DFT results

* wurtzite-type GaN(0001) capacitor with Nb-terminated NbN(111) electrodes at zero bias, 8 cation planes thick, rock-salt NbN strained to fit the film, single domain, at the interface that the polarization points away from: r²SCAN+rVV10 (remark: not checked against measurements; an interface reacted) areal density of contacts from the film's N to the electrode's Nb 11.4 per nm², shortest length of contacts from the film's N to the electrode's Nb 2.13 Å, mean length of contacts from the film's N to the electrode's Nb 2.13 Å, areal density of contacts from the film's Ga to the electrode's Nb 34.2 per nm², shortest length of contacts from the film's Ga to the electrode's Nb 3.31 Å, mean length of contacts from the film's Ga to the electrode's Nb 3.31 Å
* wurtzite-type Ga0.67Sc0.33N(0001) capacitor with Nb-terminated NbN(111) electrodes at zero bias, interface with P oriented into the electrode, 8 cation planes in the film, ordered zigzag chains of minority cations, film's in-plane lattice imposed on NaCl-type NbN, abrupt monodomain model: r²SCAN+rVV10 (remark: not checked against measurements; the electrode is strained by up to 6.2%) areal density of contacts from the film's N to the electrode's Nb 3.5 per nm², shortest length of contacts from the film's N to the electrode's Nb 2.31 Å, mean length of contacts from the film's N to the electrode's Nb 2.31 Å, areal density of contacts from the film's Ga to the electrode's Nb 21.1 per nm², shortest length of contacts from the film's Ga to the electrode's Nb 2.81 Å, mean length of contacts from the film's Ga to the electrode's Nb 2.88 Å